DFT results

hcp Ru(0001) with a N coverage of 7.9 atoms/nm², randomly deposited and annealed, 2 structures sampled and averaged, surface repeat unit of 101 Å²; r2SCAN meta-GGA; average Ru–N bond length between deposited atoms and the substrate: 1.92 Å